{"formula": "LaCm₂N₃", "sg": "C2/m, No. 12", "xc": "r2SCAN", "magnitude of the Cm spin magnetic moment with spin-orbit coupling [μB]": 6.31, "total spin moment M_spin with spin–orbit coupling (SOC) [μB per formula unit]": 13.64}
{"formula": "CsTlCdCl₆", "sg": "P312, No. 149", "xc": "r2SCAN+rVV10", "mean atomic volume [Å³/atom]": 34}
{"formula": "C₁₂H₂₀Cl₂PdS₂", "sg": "P-1, No. 2", "xc": "r2SCAN+rVV10", "DOS effective mass m_d* of the conduction band [m_0]": 3.0, "effective density of states for electrons at room temperature [cm⁻³]": 1.3e+20, "ΔE to next CB [eV]": 0.28, "hole effective mass m_h* [m_0]": 29, "hole density-of-states effective mass [m_0]": 10, "VB effective density of states at room temperature [cm⁻³]": 8.4e+20}
{"formula": "Mg₄AuSn", "sg": "R-3m, No. 166", "xc": "r2SCAN", "stiffness matrix element C11 [GPa]": 84.2, "stiffness matrix element C12 [GPa]": 32.9, "stiffness matrix element C13 [GPa]": 36.3, "stiffness matrix element C33 [GPa]": 83.5, "stiffness matrix element C44 [GPa]": 17.6, "stiffness matrix element C14 [GPa]": -0.3}
{"formula": "Sr₃TaO₆", "sg": "P2₁/c, No. 14", "xc": "r2SCAN", "ρλ product along the least favorable axis [×10⁻¹⁶ Ω m²]": 199, "transport spin polarization P_t [%]": -100}
{"formula": "La₂Ag₂Sn", "sg": "Immm, No. 71", "xc": "r2SCAN", "Im ε_inter at ħω = 3 eV": 9.5, "Im ε_inter at ħω = 5 eV": 6.3}
{"formula": "SrYAgTe₃", "sg": "Cmcm, No. 63", "xc": "r2SCAN+rVV10", "Ag 4d PDOS per atom integrated over occupied states": 9.9, "occupied Ag 4d band centre relative to the VBM [eV]": -4.47, "Y 4d PDOS per atom integrated over occupied states": 1.9, "Te 5s PDOS per atom integrated over occupied states": 1.8, "occupied Te 5s band centre relative to the VBM [eV]": -10.91, "Te 5p PDOS per atom integrated over occupied states": 4.9}
{"formula": "EuHg₃", "sg": "P6₃/mmc, No. 194", "xc": "r2SCAN", "V_zz(Eu) [×10²¹ V/m²]": 1.40, "asymmetry parameter of the electric field gradient at Eu": 0.00, "abs(C_Q) for Eu [MHz]": 30.5, "highest-frequency Eu NQR line [MHz]": 9.16}
{"formula": "La₂Ru₂Sn₂N", "sg": "C2/m, No. 12", "xc": "r2SCAN", "average imaginary part of the interband relative permittivity (800–2500 nm)": 27}
{"formula": "Nb2NiS5", "sg": "Cmcm", "xc": "HSE06", "calculated band gap [eV]": 0.3}
{"formula": "Mg₃RhSn₂", "sg": "Immm, No. 71", "xc": "r2SCAN", "ΔH_f [eV per atom]": -0.3}
{"formula": "NbRuRhGe", "sg": "I-4m2, No. 119", "xc": "r2SCAN", "Ge 4s PDOS per atom integrated over occupied states": 1.3, "occupied Ge 4s band centre relative to E_F [eV]": -10.17, "Ge 4p PDOS per atom integrated over occupied states": 2.8, "occupied Ge 4p band centre relative to E_F [eV]": -4.62}
{"formula": "SeF", "sg": "P1, No. 1", "xc": "HSE06", "calculated smallest direct band-gap energy E_g,dir [eV]": 2.57, "calculated band gap with SOC [eV]": 2.24}
{"formula": "C₉H₁₅NOS", "sg": "P-1, No. 2", "xc": "r2SCAN+rVV10", "hole mass m_h at 14 degrees from [110] [m_0]": 2.2, "hole effective mass m_h* at 15° from the (001) normal [m_0]": 4.2, "valence-band hole effective mass at an angle of 22° to a [m_0]": 9.0}
{"formula": "K₂MgSiO₄", "sg": "Pca2₁, No. 29", "xc": "HSE06", "calculated band gap [eV]": 5.9}
{"formula": "Sc₂Au₄ZnAl", "sg": "R-3m, No. 166", "xc": "r2SCAN", "ρλ product along the least favorable axis [×10⁻¹⁶ Ω m²]": 12.3}